Cu (copper) (space group Fm-3m), atomic Cl_ads on the (111) face, 12.4 Å terraces separated by type-A steps on unreconstructed (557), with one step-bound Cl for every 7.6 Å of step, each attached to 2 edge Cu / DFT (PBEsol) (remark: converged only to about 0.04 eV) / change in the work function from the clean surface's 0.35 eV